At the DFT (r2SCAN) level, ScUCo₃Ge [P6₃mc, no. 186] shows a volume of 14.1 Å^3/atom.
According to hybrid DFT (HSE06), Ti₂NbWCu₂ [P4mm, no. 99] has a volume of 15.1 Å^3/atom.
At the DFT-PBEsol level, Ti₂In₂N [C2/m, no. 12] shows a volume of 16.1 Å^3/atom.
According to PET-OMAD-S (machine-learned potential), Ta₄Ru [I4/m, no. 87] has a volume of 16.8 Å^3/atom.